Simulation summary

r²SCAN predicts that dolomite-type SrSnB2O6 in #148 has an E_form of -2.62 eV per atom.

When MgB2 (P6/mmm) is measured, the formation enthalpy is -0.192 eV/atom (298 K). GGA-PBEsol gives AlB2-type MgB2 in P6/mmm an E_form of -0.13 eV per atom.

r²SCAN predicts that PtLuP in #187 has an E_form of -1.42 eV per atom.

r²SCAN predicts that PtSr in #225 has an E_form of -0.69 eV per atom.

r²SCAN+rVV10 gives AgCuNa4Sb2 in #51 an E_form of -0.39 eV per atom.

r²SCAN gives NaCoMnO4 in Pmmn an E_form of -1.84 eV per atom.

r²SCAN gives W5B2S in #140 an E_form of 0.05 eV per atom.

r²SCAN+rVV10 gives Ir2CsB2 in #70 an E_form of 0.02 eV per atom.

HSE predicts that La2Zn2SbAsO2 in P4mm has an E_form of -1.94 eV per atom.

r²SCAN predicts that Pa2NdO6 in #164 has an E_form of -3.93 eV per atom.

r²SCAN predicts that Cs3Na2Ti8O18 in Pm has an E_form of -2.98 eV per atom.

r²SCAN+D4 gives Sc4Se3SCl4 in #156 an E_form of -2.18 eV per atom.

r²SCAN gives Ta4Ti3Ba8O24 in #164 an E_form of -3.34 eV per atom.

r²SCAN predicts that In2CaCs4As4 in #49 has an E_form of -0.73 eV per atom.

r²SCAN gives WTa4CN4 in #5 an E_form of -1.07 eV per atom.

GGA-PBEsol gives Sn4CdTe in #164 an E_form of -0.01 eV per atom.